DFT results

According to HSE06, Ag₂S [P2₁2₁2₁, No. 19] (remark: doubtful: it includes the strain energy of another functional's geometry) has an enthalpy of formation of -0.09 eV atom⁻¹. Experimentally, Ag2S (α) has a formation enthalpy of -31.8 kJ/mol (298 K). According to PBEsol+DMFT, KCrSeTe [R3m, No. 160] has a largest long-lived d-shell local moment in the paramagnetic state of 3.382 μ_B and a max. instantaneous d moment of 3.572 μ_B. At the r2SCAN+D3(BJ) level, a neutral platinum monovacancy (site 2 of 2) in SnPt₃Se₈ [P3̄m1, No. 164] (36-atom simulation cell, with respect to the elemental phases) shows an E_form of 3.47 eV. At the r2SCAN level, Sc₂InN₃ [Cmcm, No. 63] shows a length of lattice vector a of 4.562 Å, a b-axis lattice constant of 13.66 Å and a lattice constant c of 4.551 Å. According to r2SCAN, MgZn3Sn2O8 [Imm2] has a length of lattice vector a of 6.019 Å, a b-axis lattice constant of 6.229 Å and a lattice constant c of 8.680 Å. At the vdW-DF-cx level, Mg₄Zn₃ [P6₃/m, No. 176] shows a density of electronic states g(E) within roughly 0.4 eV on either side of the Fermi level of 0.316 states/eV per atom. At the PET-MAD-S 1.6 (machine-learned potential) level, MgZnGa(010) [C2/m, No. 12] (slab thickness = 8.5 Å) shows a surface energy σ of 0.93 J m-2. At the SCAN+rVV10 level, chlorine replacing oxygen (site 3 of 3) in KBa₃Nb₄O₁₂ [P4/mmm, No. 123] (on 1 of 24 sublattice sites) (remark: doubtful: it includes the strain energy of another functional's geometry) shows an energy of substitution of 4.64 eV. According to r2SCAN, V₂MoSe₆ [C2/m, No. 12] (remark: doubtful: it includes the strain energy of another functional's geometry) has an enthalpy of formation of -0.72 eV atom⁻¹. At the LDA level, carbon replacing oxygen in Y₂BiO₂ [I4/mmm, No. 139] (on 1 of 10 sublattice sites) (remark: doubtful: it includes the strain energy of another functional's geometry) shows an energy of substitution of 9.49 eV. According to PBEsol, Nb₄GaC₂P [P6̄m2, No. 187] has a compression modulus of 208 GPa. At the WC level, NiCu₈ [I4/mmm, No. 139] (remark: doubtful: it includes the strain energy of another functional's geometry) shows an enthalpy of formation of 0.01 eV atom⁻¹. According to LDA, TeP₂O₆ClF [P3, No. 143] (remark: doubtful: it includes the strain energy of another functional's geometry) has an enthalpy of mixing ΔH_mix from the P3̄ end members TeP₂O₆F₂ and TeP₂O₆Cl₂ of 1.120 meV atom⁻¹. According to HSE06, manganese replacing molybdenum (next to 6 Ge and 4 Si) in WMo₂Ge₃Si₃ [Cm, No. 8] (on 1 of 6 sublattice sites) (remark: doubtful) has an energy of substitution of 2.16 eV. According to PBEsol+SOC, a neutral aluminum monovacancy (site 1 of 2) in GaAl₂BAs₄ [R3m, No. 160] (32-atom supercell) (remark: doubtful) has a net magnetic moment of the simulation cell (spin only) of 1.04 μ_B. At the r2SCAN level, MgZnSe2 [I-42d] shows a directionally averaged hole effective mass (harmonic mean) of 0.419 m_0. At the r2SCAN+SOC level, aluminum replacing silicon (site 5 of 6) in Ti₃VSi₈ [C2, No. 5] (on 1 of 24 sublattice sites) shows a density of electronic states g(E) within roughly 0.4 eV on either side of the Fermi level of 0.316 states/eV per atom. According to CAM-B3LYP, Sr substituting for Ba in BaPbSn2O6 [Pmm2] (1 in 4) has a calculated widest band gap in the vicinity of the Fermi level of 5.714 eV and a calculated energy of the lowest unoccupied state relative to the highest occupied state of 5.714 eV. At the r2SCAN level, AgCu₅ [Cmmm, No. 65] shows a length of lattice vector a of 3.661 Å, a b-axis lattice constant of 10.97 Å and a lattice constant c of 3.718 Å. At the mBEEF level, a slab cut parallel to the (101̄0) plane of CaZnPb (slab thickness of about 12 Å) shows a workfunction of 4.21 eV. According to r2SCAN+rVV10, MnCoO₄ [Imma, No. 74] has a magnetic moment of 0.67 μ_B/atom. At the PET-OMAD-S (machine-learned potential) level, SrHSBr(112̄0) [P6₃mc, No. 186] (slab thickness = 11.7 Å) shows a surface energy σ of 0.31 J m-2. According to r2SCAN, lithium replacing calcium in CaV₂O₅ [P2₁/m, No. 11] (on 1 of 4 sublattice sites) has an energy of substitution of 3.08 eV. According to PBEsol, FeCoZn [I4mm, No. 107] has an average volume per atom of 11.5 Å³/atom.